First-principles data

r2SCAN+SOC predicts that the (110) surface of Ta5RhPt4 in P4/mmm (7.9 Å film) (remark: doubtful: it includes the strain energy of another functional's geometry) has a surface energy per unit area of 2.80 J/m².
HISS gives the (100) surface of Ga5P2As2Sb in C2 (4.5 Å film) (remark: doubtful: it includes the strain energy of another functional's geometry) a surface energy per unit area of 1.42 J/m².
PET-OMat-S (machine-learned potential) gives the rhombohedral CrTiSiN (11-20) surface in R3m (thickness t = 7.2 Å) a surface energy per unit area of 1.65 J/m².
BLYP predicts that the tetragonal LaCoBN (100) surface in P4/nmm (thickness t = 16.6 Å) (remark: doubtful: it includes the strain energy of another functional's geometry) has a surface energy per unit area of 1.35 J/m².
DFT-PBEsol predicts that the Zr2GaC MAX phase (10-10) surface (thickness t = 14.3 Å) has a surface energy per unit area of 2.42 J/m².
vdW-DF-C09 gives the rhombohedral Sb3Te2 (10-11) surface in R-3m (thickness t = 10.9 Å) (remark: doubtful: it includes the strain energy of another functional's geometry) a surface energy per unit area of 0.56 J/m².
DFT-PBEsol predicts that the (110) surface of Ta3Nb4Mn in P4/mmm (11.3 Å film) has a surface energy per unit area of 2.49 J/m².
r2SCAN+SOC predicts that the trigonal Li3AcBi2 (11-20) surface in P-3m1 (thickness t = 4.8 Å) (remark: doubtful: it includes the strain energy of another functional's geometry) has a surface energy per unit area of 0.58 J/m².
BLYP gives the monoclinic BaSnO3 (010) surface in C2/c (thickness t = 10.4 Å) (remark: doubtful: it includes the strain energy of another functional's geometry) a surface energy per unit area of 0.76 J/m².
DFT-HSE06 gives the hexagonal CoIn8 (10-10) surface in P-62m (thickness t = 13.5 Å) (remark: doubtful: it includes the strain energy of another functional's geometry) a surface energy per unit area of 0.49 J/m².
optB88-vdW predicts that the monoclinic SrGeN2 (001) surface in P2_1/c (thickness t = 10.5 Å) (remark: doubtful: it includes the strain energy of another functional's geometry) has a surface energy per unit area of 1.34 J/m².
MACE-MPA-0 (machine-learned potential) gives the trigonal PdAuIn2 (10-10) surface in P-3m1 (thickness t = 14.5 Å) a surface energy per unit area of 0.58 J/m².
BEEF-vdW gives the tetragonal Ag3Cu7 (110) surface in P4mm (thickness t = 7.7 Å) (remark: doubtful: it includes the strain energy of another functional's geometry) a surface energy per unit area of 1.08 J/m².
DFT-HSE06 gives the orthorhombic CsAlSe2 (110) surface in Ama2 (thickness t = 11.0 Å) a surface energy per unit area of 0.40 J/m².
MACE-MPA-0 (machine-learned potential) gives the (10-11) surface of ScFe6Ge6 in P6/mmm (3.8 Å film) (remark: not the ground state) a surface energy per unit area of 1.39 J/m².
DFT-r2SCAN predicts that the tetragonal VAu3 (110) surface in P4/nmm (thickness t = 4.4 Å) has a surface energy per unit area of 1.19 J/m².
DFT (LDA) predicts that the tetragonal Cs2PtF4Cl2 (100) surface in I4/mmm (thickness t = 3.5 Å) (remark: doubtful: it includes the strain energy of another functional's geometry) has a surface energy per unit area of 0.21 J/m².
DFT-r2SCAN gives the tetragonal V8Mo (100) surface in I4/mmm (thickness t = 17.9 Å) a surface energy per unit area of 2.70 J/m².
DFT-PBEsol predicts that the monoclinic Zr6N5O (010) surface in C2/m (thickness t = 4.8 Å) has a surface energy per unit area of 3.19 J/m².
DFT-HSE06 gives the orthorhombic Sr2CaAu (010) surface in Pnma (thickness t = 10.3 Å) (remark: doubtful: it includes the strain energy of another functional's geometry) a surface energy per unit area of 0.41 J/m².
MACE-MPA-0 (machine-learned potential) predicts that the (101) surface of CuInSn in P42/mmc (7.3 Å film) has a surface energy per unit area of 0.46 J/m².
DFT-r2SCAN predicts that the orthorhombic NaNpCO5 (100) surface in Pmn2_1 (thickness t = 4.9 Å) (remark: doubtful: it includes the strain energy of another functional's geometry) has a surface energy per unit area of 0.80 J/m².
DFT-HSE06 predicts that the trigonal Rb2LiCrBr6 (10-10) surface in P-3m1 (thickness t = 6.3 Å) has a surface energy per unit area of 0.09 J/m².
DFT-r2SCAN gives the orthorhombic Ag2GeS2Te (010) surface in Imm2 (thickness t = 17.8 Å) a surface energy per unit area of 0.27 J/m².